DFT results

Within HISS, AlGa₂Tl₂As₅ (space group I4̄m2) is found to have a volume of 25.1 Å³ per atom.